First-principles data

an SnS-type monolayer of SnGeSeTe (Ge and Te above, Sn and Se below), in a form with the polar displacement along the diagonal, on its own relaxed lattice by r2SCAN (remark: not checked against measurements) → energy relative to the polar form 31.49 meV per 4-atom cell
hexagonal lanthana, Cr-on-La substitution (Cr_{La}), spin magnetic moments of 0 and 1 μB in charge states +3 and +2, respectively by r2SCAN → mass-weighted displacement ΔQ between the charge states (+3/+2) 3.00 amu^½ Å, largest displacement of an atom between the charge states (+3/+2) 0.24 Å
molybdenum phosphide (P-6m2, hexagonal), vacancy-mediated In diffusion, P-site species + V_P pair, chemical-potential range cut off by elemental precipitation or spontaneous vacancies, stability against other compounds not imposed by PBEsol on r2SCAN geometries (remark: the same calculation in r2SCAN missed its lab check; diffusion in real samples may be far faster) → activation energy of diffusion with equilibrium vacancies (Mo-rich) 3.57 eV, activation energy of diffusion with equilibrium vacancies (P-rich) 5.09 eV
clean NiAl(110) surface after uptake of 8.7 N atoms/nm², surface unit cell of 0.92 nm² by r2SCAN+rVV10 (remark: a rebuilt layer, which a real surface needn't reach; from a provisional projection) → mean N-Al ICOHP (added N bonded to 3 Al) -6.42 eV, mean N-Al bond order ICOBI (added N bonded to 3 Al) 0.78
Si0.5Ge0.5(100)-(2×1):Cl (one Cl per dimer atom), etch step (*Ge)2SiCl2 + Cl2(g) → (*Ge)SiCl3 + *GeCl (Cl2 breaking the Si-Ge back bond; once the site has reacted with 1 Cl2), Si site, starting coordination 2 Cl (2.03, 2.09 Å) + 2 Ge (2.37, 2.43 Å), rupture of the 2.43 Å bond, lateral cell area 1.22 nm² by HSE06-D3(BJ)//r2SCAN+rVV10 (remark: not checked against measurements; includes the strain of a crowded layer; one random arrangement of the alloy) → adsorption energy before reaction (negative if bound) -0.24 eV, reaction energy (from the separated reactants to the product) -2.15 eV, reaction energy (from the separated reactants to the product, at the best site found) -2.49 eV
clean MgO(100), ligand transfer O* + SOF2 → O-SOF* + F*, which hands F to a top Mg atom (originally bonded to 5 O), surface unit cell of 1.41 nm² by rev-vdW-DF2//r2SCAN+rVV10 (remark: not checked against measurements; a halogen has also taken the site of a surface O; its electronic state is in doubt; other bonds change too) → reaction energy (from the separated reactants to the product) -1.07 eV
In-Ga-Zn oxide (amorphous, 3:2:1 metal atomic ratio), O atom (bonded to 1 In, 2 Ga and 1 Zn; 3.38 Å from the defect) at an O vacancy holding one H (charge -1; as H on metal; the missing O was bonded to 2 In, 1 Ga and 1 Zn; nearest metals Ga at 1.6 Å, In at 2.1 Å, In at 2.2 Å, Zn at 2.9 Å and Zn at 3.0 Å) by HSE06 on r2SCAN geometries (remark: such values missed their lab check; a learned potential made the glass; it may ionize in a larger cell; metals trap two of the electrons, and in HSE06 such forms are almost never as stable as charge +1; the sign means little, as η is near 1) → quadrupole coupling C_Q of ¹⁷O 1.49 MHz
InAl3As4 (P-43m), Er on In's site, an ordered alloy by DD-RSH-CAM → only stable charge 0.00 e
amorphous InZnO_x (In/Zn = 2/1), O atom (bonded to 4 In; 3.58 Å from the defect) at interstitial H (charge +1; as a hydroxyl; nearest metals In at 2.5 Å, In at 2.6 Å, Zn at 2.7 Å, In at 2.8 Å and Zn at 2.9 Å) by HSE06 on r2SCAN geometries (remark: such values missed their lab check; a learned potential made the glass) → quadrupole coupling C_Q of ¹⁷O 2.37 MHz
amorphous InGaO_x (In/Ga = 1/1), In atom (bonded to 6 O; 2.49 Å from the defect) at interstitial H (charge -1; as a hydroxyl; nearest metals In at 2.5 Å, In at 2.5 Å, In at 2.6 Å, In at 2.8 Å and Ga at 3.0 Å) by r2SCAN (remark: not checked against measurements; a learned potential made the glass; metals trap two of the electrons, and in HSE06 such forms are almost never as stable as charge +1; includes a lasting rearrangement of the glass; without the cell's charged background, about 0.2 eV higher per unit of positive charge; with the core hole its sign may differ) → initial-state In 1s binding-energy shift (relative to its element's mean in the defect-free film) 0.05 eV, initial-state In 1s binding-energy shift (relative to the same atom without the defect) 0.44 eV
beta-silicon nitride, Ag-on-Si substitution (Ag_{Si}), charge -1, spin 1, about Cs symmetry, nucleus: N with 2 Si at 1.67 to 1.68 Å and 1 Ag at 2.08 Å, 2.08 Å from the atom with the most spin by HSE06 (remark: the sign means little, as η is near 1) → quadrupole coupling eQVzz/h of ¹⁴N -3.68 MHz, field-gradient asymmetry η 0.94
8-cation-layer CeO2(110) slab (fluorite, Fm-3m) in vacuum, surface loading of 2 HCl for every 42 Å² of each face by r2SCAN+rVV10 (remark: not checked against measurements; sensitive to the arrangement of H) → mean bond length of H2O bound to 1 cation (at the face with the lower vacuum level) 2.49 Å, mean Bader charge of H2O bound to 1 cation (at the face with the lower vacuum level) 0.02 e